Computed values

Calculations on thortveitite-type Mg2As2O7 in C2/m with PBEsol yield a mean Mg-site bond distance (CN = 6) of 2.106 Å.
With PBE, we obtain for Hf1 Mg4 O8 Sn1 in P2/m, monoclinic a mean Mg-site bond distance (CN = 6) of 2.168 Å.